Calculations on C2H4O2SSe (space group Pc, No. 7) (external pressure of 6 GPa) with HSE06+D3(BJ) yield a calculated VBM–CBM gap of 3.9 eV.
Calculations on VMoNi4 (space group Pmmn) with DFT (PBEsol) yield a volume per atom of 11 Å³ per atom.
Calculations on VMo8 (space group I4/mmm, No. 139) (+1.6% biaxial strain parallel to (001)) with r2SCAN meta-GGA yield a calculated VBM–CBM gap of 0.0 eV.
Calculations on Al2Te3 (space group I4_1md, No. 109) with DFT-LDA yield a CBM effective mass of 0.36 mₑ.